Calculated properties

Compound  Symmetry  Method  Remark  Result
Cu3CdTi4O12  Im-3, #204  DFT (PBE)  in its own antiferromagnetic order  net magnetization 0.0 μ_B/atom
scheelite-type BaWO4  I41/a  HSE06+D3  the highest of several in any direction  ωLO(Γ) 926 1/cm